DFT results

With r2SCAN on HSE06 geometries, we obtain for the S_O–Ca_Hf center in baddeleyite-type hafnia (charge +1, spin 1/2, on the O site with 3 Hf at a mean 2.08 Å, about C1 symmetry, nucleus: O with 3 Hf at 2.07 to 2.27 Å and 1 Ca at 2.33 Å, 3.27 Å from the atom with the most spin) (remark: this charge is never the stable one; in a test radical the isotropic part was over 25% off the all-electron value) an isotropic part of the ¹⁷O hyperfine tensor of -4.33 MHz and an anisotropic ¹⁷O hyperfine coupling constant b (A∥ = a + 2b) of -2.65 MHz.
With r2SCAN on HSE06 geometries, we obtain for the point defect Nᵢ in B4 zinc(II) oxide (charge 0, spin 1/2, about Cs symmetry, nucleus: O with 4 Zn at 1.95 to 1.99 Å, 3.75 Å from the atom with the most spin, mean of 2 alike) (remark: in a test radical the isotropic part was over 25% off the all-electron value) an isotropic part of the ¹⁷O hyperfine tensor of -4.19 MHz and an anisotropic ¹⁷O hyperfine coupling constant b (A∥ = a + 2b) of -1.15 MHz.
With PBEsol on HSE06 geometries, we obtain for Ge on Zr's site next to Hf on Zr's site in monoclinic ZrO2 (P21/c) (charge -1, spin 1/2, about C1 symmetry, nucleus: O with 3 Zr at 2.08 to 2.19 Å, 2.57 Å from the atom with the most spin) (remark: this charge is never the stable one) an isotropic part of the ¹⁷O hyperfine tensor of -26.7 MHz, an anisotropic ¹⁷O hyperfine coupling constant b (A∥ = a + 2b) of -4.65 MHz, a ¹⁷O NQCC of -1.27 MHz and a N↑ − N↓ in the atom's Voronoi cell of 0.042 electrons.
With DD-PBE0 on HSE06 geometries, we obtain for Li on Mg's site next to N on O's site in MgO (Fm-3m) (charge +3, spin 1/2, about Cs symmetry, nucleus: O with 1 N at 1.36 Å and 4 Mg at 2.13 to 2.41 Å, 1.36 Å from the atom with the most spin, mean of 2 alike) an isotropic part of the ¹⁷O hyperfine tensor of -21.6 MHz, an anisotropic ¹⁷O hyperfine coupling constant b (A∥ = a + 2b) of -29.6 MHz, a ¹⁷O NQCC of -12.9 MHz and a N↑ − N↓ in the atom's Voronoi cell of 0.152 electrons.
With PBEsol on HSE06 geometries, we obtain for the N_O–F_O center in corundum (aluminum oxide) (charge -1, spin 1/2, about C1 symmetry, nucleus: O with 4 Al at 1.82 to 2.11 Å, 2.11 Å from the atom with the most spin) (remark: this charge is never the stable one) an isotropic part of the ¹⁷O hyperfine tensor of -84.0 MHz, an anisotropic ¹⁷O hyperfine coupling constant b (A∥ = a + 2b) of -3.96 MHz, a ¹⁷O NQCC of 2.11 MHz and a N↑ − N↓ in the atom's Voronoi cell of 0.040 electrons.
With r2SCAN on HSE06 geometries, we obtain for the point defect Rh_Ti in rutile (titania) (charge +2, spin 3/2, about C2 symmetry, nucleus: O with 1 Rh at 1.97 Å and 2 Ti at 1.97 to 1.98 Å, 1.97 Å from the atom with the most spin, mean of 2 alike) (remark: the ground state is unsure; in a test radical the isotropic part was over 25% off the all-electron value) an isotropic part of the ¹⁷O hyperfine tensor of -1.55 MHz and an anisotropic ¹⁷O hyperfine coupling constant b (A∥ = a + 2b) of -1.86 MHz.
With PBEsol on HSE06 geometries, we obtain for the Sn_Si–Hf_Si center in alpha-quartz silicon dioxide (P3₂21) (charge -1, spin 1/2, about C1 symmetry, nucleus: O with 1 Si at 1.59 Å and 1 Sn at 1.99 Å, 1.99 Å from the atom with the most spin) (remark: a lower, rearranged state exists) an isotropic part of the ¹⁷O hyperfine tensor of -51.3 MHz, an anisotropic ¹⁷O hyperfine coupling constant b (A∥ = a + 2b) of -9.77 MHz, a ¹⁷O NQCC of -4.03 MHz and a N↑ − N↓ in the atom's Voronoi cell of 0.066 electrons.
Calculations on the Ti_Hf–F_O center in hafnon (hafnium orthosilicate) (charge -1, spin 1, about Cs symmetry, nucleus: O with 1 Si at 1.61 Å, 1 Hf at 2.13 Å and 1 Ti at 2.26 Å, 2.26 Å from the atom with the most spin) with HSE yield an isotropic part of the ¹⁷O hyperfine tensor of 3.77 MHz, an anisotropic ¹⁷O hyperfine coupling constant b (A∥ = a + 2b) of 0.16 MHz, a ¹⁷O NQCC of -3.02 MHz, a nuclear quadrupole coupling asymmetry η of 0.84, a N↑ − N↓ in the atom's Voronoi cell of 0.028 electrons and a s-orbital spin population in the atom's PAW sphere of -0.001 electrons.
Calculations on the point defect Pt_Ga in β-gallium(III) oxide (charge 0, spin 1/2, on the Ga site with 6 O at a mean 2.00 Å, about C1 symmetry, nucleus: O with 3 Ga at 1.89 to 2.11 Å and 1 Pt at 2.06 Å, 2.06 Å from the atom with the most spin) with DD-PBE0 on HSE06 geometries yield an isotropic part of the ¹⁷O hyperfine tensor of -12.6 MHz, an anisotropic ¹⁷O hyperfine coupling constant b (A∥ = a + 2b) of -2.90 MHz, a ¹⁷O NQCC of -3.32 MHz and a N↑ − N↓ in the atom's Voronoi cell of 0.013 electrons.
With r2SCAN on HSE06 geometries, we obtain for the V_O–Si_Ge center in rutile germania (P4₂/mnm) (charge +1, spin 1/2, about C2v symmetry, nucleus: O with 1 Si at 1.76 Å and 2 Ge at 1.91 to 1.98 Å, 3.37 Å from the atom with the most spin, mean of 4 alike) (remark: this charge is never the stable one; in a test radical the isotropic part was over 25% off the all-electron value) an isotropic part of the ¹⁷O hyperfine tensor of -7.14 MHz and an anisotropic ¹⁷O hyperfine coupling constant b (A∥ = a + 2b) of -1.60 MHz.
Calculations on the point defect Os_Ti in antiferrodistortive STO (charge +2, spin 1, about C1 symmetry, nucleus: O with 2 Ti at 1.87 to 2.05 Å and 2 Sr at 2.69 to 2.70 Å, 4.29 Å from the atom with the most spin) with HSE (remark: some of the distortion may be the host's own) yield an isotropic part of the ¹⁷O hyperfine tensor of -0.69 MHz, an anisotropic ¹⁷O hyperfine coupling constant b (A∥ = a + 2b) of -0.74 MHz, a ¹⁷O NQCC of -0.99 MHz, a nuclear quadrupole coupling asymmetry η of 0.20, a N↑ − N↓ in the atom's Voronoi cell of 0.008 electrons and a p contribution to the site's PAW-sphere spin magnetisation of 0.006 electrons.
With DD-PBE0 on HSE06 geometries, we obtain for the Y_Hf–Sr_Hf center in HfZrO₄ (HZO) (Pc) (polar orthorhombic phase, Hf and Zr in alternate (001) planes, charge 0, spin 1/2, about C1 symmetry, nucleus: O with 2 Zr at 2.11 to 2.13 Å, 1 O at 2.30 Å and 1 Sr at 2.45 Å, with the most spin) (remark: a lower, rearranged state exists) an isotropic part of the ¹⁷O hyperfine tensor of -46.9 MHz, an anisotropic ¹⁷O hyperfine coupling constant b (A∥ = a + 2b) of -103 MHz, a ¹⁷O NQCC of -11.3 MHz and a N↑ − N↓ in the atom's Voronoi cell of 0.667 electrons.
With DD-PBE0 on HSE06 geometries, we obtain for the point defect Hg_Sn in rutile stannic oxide (charge 0, spin 1, about D2h symmetry, nucleus: O with 2 Sn at 2.04 Å and 1 Hg at 2.13 Å, 2.13 Å from the atom with the most spin, mean of 2 alike) an isotropic part of the ¹⁷O hyperfine tensor of -36.3 MHz, an anisotropic ¹⁷O hyperfine coupling constant b (A∥ = a + 2b) of -17.6 MHz, a ¹⁷O NQCC of 8.50 MHz and a N↑ − N↓ in the atom's Voronoi cell of 0.206 electrons.
Calculations on the point defect Fe_La in hexagonal lanthana (charge +3, spin 2, about C1 symmetry, nucleus: O with 1 Fe at 1.71 Å and 3 La at 2.47 to 2.50 Å, 1.71 Å from the atom with the most spin) with DD-PBE0 on HSE06 geometries (remark: this charge is never the stable one; a lower, rearranged state exists) yield an isotropic part of the ¹⁷O hyperfine tensor of -5.57 MHz, an anisotropic ¹⁷O hyperfine coupling constant b (A∥ = a + 2b) of 6.95 MHz, a ¹⁷O NQCC of -8.97 MHz and a N↑ − N↓ in the atom's Voronoi cell of 0.019 electrons.